crystal & symmetry & theory & result \\
\hline
In$_5$Al$_3$P$_3$Sb$_5$ & No. 6 & r²SCAN & D$_{calc}$ 4.826 g cm⁻³; nearest-neighbor distance averaged over all atoms 2.576 angstrom; lattice parameter a 7.530 angstrom; b 4.355 angstrom; unit cell dimension c 14.45 angstrom; β (conventional cell) 99.85 degrees \\
Ti$_3$NbC$_4$ & No. 221 & GGA-PBEsol & D$_{calc}$ 5.786 g cm⁻³; nearest-neighbor distance averaged over all atoms 2.169 angstrom; lattice parameter a 4.338 angstrom; average bond length from Ti to its 6 closest atoms 2.169 angstrom; average bond length from Nb to its 6 closest atoms 2.169 angstrom \\